Computed values

We ran r2SCAN+rVV10 on dicarbonyl(methylcyclopentadienyl)(nitrosyl)molybdenum adsorbed on a full inhibitor layer of acetylacetone (enol) (bound by Hacac → C5H7O2* + ½ H2; 3.3 per nm²) on clean (110) facet of Mo (1.54 nm² surface unit cell) and found that its d_min(Mo_molecule–H_inhibitor) is 3.11 Å, its elevation of the precursor's Mo above the highest non-hydrogen atom of the undisturbed layer is 3.0 Å and its net Bader charge on the adsorbed molecule is -0.02 e. When MoO2Br2 adsorbed on a full inhibitor layer of aniline (bound by aniline + OH* → C6H6N* + H2O; 4.5 per nm²) on a-Al2O3 with a surface OH coverage of 7.2 per nm² (1.11 nm² surface unit cell) is calculated with r2SCAN+rVV10 (remark: one patch of a glass that a learned potential made; the slab has a lower form), the d_min(Mo_molecule–H_inhibitor) is 3.21 Å, the elevation of the precursor's Mo above the highest non-hydrogen atom of the undisturbed layer is 2.5 Å and the net Bader charge on the adsorbed molecule is -0.03 e. We ran r2SCAN+rVV10 on MoO2Cl2 adsorbed on a full inhibitor layer of butylphosphonic acid (bound by BuPO3H2 → PC4H10O3* + ½ H2; 5.4 per nm²) on clean (110) facet of W (1.48 nm² surface unit cell) (remark: the adsorbed precursor is ionized, so this holds only at about one per cell) and found that its d_min(Mo_molecule–H_inhibitor) is 2.99 Å, its elevation of the precursor's Mo above the highest non-hydrogen atom of the undisturbed layer is 0.9 Å and its net Bader charge on the adsorbed molecule is -0.55 e.